Simulation summary

At the PET-MAD-S 1.6 (machine-learned potential) level, orthorhombic Al1 As1 In1 P1 (space group Pmm2) (-1.5% axial strain in the [001] direction) shows a lowest Γ-point phonon frequency excluding acoustic modes (imaginary reported as negative) of 51.54 1/cm.